First-principles data

Hg2Zn3S2Te3 (Imm2), (010) surface, 8.5 Å film | HSE06 | ionization energy 5.21 eV
Pb$_{3}$SeTe$_{2}$ (Pmmn), (100) facet, 6.7 Å slab | HSE06 | ionization energy 4.56 eV